Calculated properties

At the r²SCAN level, V_Sn× in La₃Zn₂Sn₂ (Immm) (35-atom supercell) shows a largest shift of a host atom of 0.074 Å.
At the r²SCAN level, a neutral Pd vacancy (next to 2 As) in PtPd8As2 (P-1) (33-atom cell) shows a largest shift of a host atom of 0.252 Å.
At the r²SCAN level, In_Cu× in CoCuIn₂ (P4/mmm) (32-atom supercell) shows a largest shift of a host atom of 0.198 Å.
At the r²SCAN level, V_Zr× (15-fold site) in Zr₃AlO (Cmcm) (30-atom supercell) shows a largest shift of a host atom of 0.221 Å.
According to r²SCAN, a neutral Li interstitial in CsNaPb2Br6 (R3) (30-atom cell) has a largest shift of a host atom of 1.038 Å.
At the r²SCAN level, Pdᵢ× in LaPdGa (P6̄m2) (36-atom supercell) shows a largest shift of a host atom of 1.266 Å.
According to r²SCAN, a neutral Ar interstitial in FeZnSnO4 (Imma) (28-atom cell) has a largest shift of a host atom of 0.278 Å.
According to r²SCAN, a neutral Kr interstitial in CaTlSbCl6 (P312) (27-atom cell) has a largest shift of a host atom of 0.356 Å.
At the r²SCAN level, Ptᵢ× in Y₂Pt₄CuGe₃ (P4̄m2) (30-atom supercell) shows a largest shift of a host atom of 0.623 Å.
According to r²SCAN, Cᵢ× in Ir₃Pt (I4/mmm) (32-atom supercell) has a largest shift of a host atom of 0.173 Å.
According to r²SCAN, Sᵢ× in Y₃SeS₂ (P3̄m1) (24-atom supercell) has a largest shift of a host atom of 0.353 Å.
At the GGA-PBEsol level, a neutral Cu interstitial in Y6VO12 (R-3) (38-atom cell) shows a largest shift of a host atom of 0.285 Å.